Simulation summary

compound	case	theory	remark	result
CH3NCH(ads) → CH2NCH(ads) + H(ads) on Si-terminated NiSi2(111)	-	optB88-vdW//rev-vdW-DF2	not checked against measurements; the surface itself rearranges	ΔE of reaction with adsorbates at infinite separation 0.24 eV
a-In–Ga–Zn–O with cation ratio In:Ga:Zn = 1:1:2	O atom (bonded to 3 In; 3.33 Å from the defect) at an O vacancy (charge +2; the missing O was bonded to 1 In, 1 Ga and 2 Zn; nearest metals Zn at 2.4 Å, In at 2.4 Å, Zn at 2.6 Å, Ga at 2.8 Å and Ga at 3.6 Å)	DFT-r2SCAN	such values missed their lab check; a learned potential made the glass; includes a lasting rearrangement of the glass	oxygen-17 quadrupolar coupling C_Q 3.21 MHz; quadrupole asymmetry parameter η 0.34